Computed values

| Formula | Symmetry | Theory | Bulk modulus B_0 [GPa] |
|---|---|---|---|
| KBiF4 | I41/amd | HSE06 | 64 |
| monoclinic NiRu3 | #12 | MACE-MPA-0 (machine-learned potential) | 273 |
| hexagonal Mg3Y3AgSi2 | #189 | PBEsol | 74 |
| Lu3GeSe2 | Immm | HSE06 | 79 |